DFT results

HSE06 with spin–orbit coupling predicts that hole carriers in ordered CdTe0.5S0.5 in I-42d has a thermoelectric power at 300 K and a carrier density of 1e+18 cm⁻³ of 433 μV/K, a thermoelectric power at 300 K and a carrier density of 1e+19 cm⁻³ of 249 μV/K, a thermoelectric power at 300 K and a carrier density of 1e+20 cm⁻³ of 123 μV/K and a thermoelectric power at 300 K and a carrier density of 1e+21 cm⁻³ of 46 μV/K.
HSE06 gives electron carriers in ordered Sb2Se2.25S0.75 in P-1 a thermoelectric power at 300 K and a carrier density of 1e+18 cm⁻³ of -495 μV/K, a thermoelectric power at 300 K and a carrier density of 1e+19 cm⁻³ of -299 μV/K, a thermoelectric power at 300 K and a carrier density of 1e+20 cm⁻³ of -123 μV/K and a thermoelectric power at 300 K and a carrier density of 1e+21 cm⁻³ of -21 μV/K.
HSE06 with spin–orbit coupling predicts that hole carriers in Ge7Si25 in P1 has a thermoelectric power at 300 K and a carrier density of 1e+18 cm⁻³ of 452 μV/K, a thermoelectric power at 300 K and a carrier density of 1e+19 cm⁻³ of 263 μV/K, a thermoelectric power at 300 K and a carrier density of 1e+20 cm⁻³ of 104 μV/K and a thermoelectric power at 300 K and a carrier density of 1e+21 cm⁻³ of 34 μV/K.
HSE06 with spin–orbit coupling gives hole carriers in Ca2In2O5 in Ima2 a thermoelectric power at 300 K and a carrier density of 1e+18 cm⁻³ of 554 μV/K, a thermoelectric power at 300 K and a carrier density of 1e+19 cm⁻³ of 356 μV/K, a thermoelectric power at 300 K and a carrier density of 1e+20 cm⁻³ of 159 μV/K and a thermoelectric power at 300 K and a carrier density of 1e+21 cm⁻³ of 23 μV/K.